Simulation summary

## TaPd6Te [P4/mmm]
DFT-r2SCAN results
small-sphere absorption in water over the 400–700 nm range: 11 μm²/μm³
small-sphere absorption in water over the 700–1350 nm range: 4.2 μm²/μm³

## VW [P4/nmm]
DFT-r2SCAN results
small-sphere absorption in water over the 400–700 nm range: 11 μm²/μm³
small-sphere absorption in water over the 700–1350 nm range: 4.7 μm²/μm³

## Ca5In [P4/mmm]
DFT-r2SCAN results
small-sphere absorption in water over the 400–700 nm range: 60 μm²/μm³
small-sphere absorption in water over the 700–1350 nm range: 5.0 μm²/μm³

## Rh2MnIn [Fm-3m]
DFT-r2SCAN results
small-sphere absorption in water over the 400–700 nm range: 16 μm²/μm³
small-sphere absorption in water over the 700–1350 nm range: 5.2 μm²/μm³